crystal & space group & system & method & remark & result \\
\hline
wurtzite gallium nitride & P6₃mc & nitrogen vacancy, charge 0, spin 1/2, about Cs symmetry, nucleus: Ga with 3 N at 1.95 to 1.96 Å, with the most spin & r2SCAN on HSE06 geometries & - & e²qQ/h for ⁶⁹Ga 27.2 MHz; net spin within the atom's Voronoi cell 0.150 electrons \\
β-Ga2O3 & C2/m & N on O's site next to a vacancy of O, charge +2, spin 1/2, on the O site with 4 Ga at a mean 2.01 Å and the O site with 3 Ga at a mean 1.87 Å, about C1 symmetry, nucleus: Ga with 4 O at 1.85 to 2.08 Å and 1 N at 1.93 Å, 1.93 Å from the atom with the most spin & r2SCAN on HSE06 geometries & - & e²qQ/h for ⁶⁹Ga 28.3 MHz; net spin within the atom's Voronoi cell -0.005 electrons \\
quartz (silica) & P3₂21 & gallium at the silicon position complexed with phosphorus at the silicon position, charge -1, spin 1/2, about C1 symmetry, nucleus: Ga with 4 O at 1.79 to 1.83 Å, part of the defect, 3.14 Å from the atom with the most spin & DD-PBE0 on HSE06 geometries & this charge is never the stable one & e²qQ/h for ⁶⁹Ga 12.3 MHz; net spin within the atom's Voronoi cell 0.000 electrons \\
IGZO (InGaZnO₄) & P2/m & iron at the gallium position, Ga and Zn ordered in rows, charge +1, spin 2, about Cs symmetry, nucleus: Ga with 5 O at 1.87 to 2.15 Å, 3.32 Å from the atom with the most spin, mean of 2 alike & r2SCAN on HSE06 geometries & the sign means little, as η is near 1 & e²qQ/h for ⁶⁹Ga -7.82 MHz \\